normal Si–Si bond plus 2 extra H atoms near the interface of SiO2 with Si0.75Ge0.25(001) pseudomorphically strained to Si, depth in Si0.75Ge0.25 = 1.5 Å, relative to interface 1 by HSE06 (remark: one site in one model) => net spin magnetic moment in charge state +2 0.00 Bohr magnetons
polar orthorhombic zirconium oxide, Y_{Zr} by DD-RSH-CAM (remark: this method missed its lab check) => (+/-) defect level below the bottom of the conduction band 4.95 eV
W_Al substitutional defect at the Σ5 (310)[001] symmetric tilt GB in CuAl2 (θ), 1 solute atom per 0.91 nm² by RPBE (remark: not checked against measurements) => segregation energy at the most stable site, relative to a substitutional site in bulk CuAl2 (negative = favorable segregation) -0.50 eV
gas-phase proton-transfer reaction HfH2(CH3O)2 + H2 → HfH3(CH3O) + CH3OH by PW6B95-D3(BJ)//ωB97X-D3(BJ) (remark: the same calculation in ωB97M-V missed its lab check on activation energies; the saddle lies below the separated products) => singlet TS enthalpy relative to isolated reactants (T = 298 K) 140.7 kJ mol⁻¹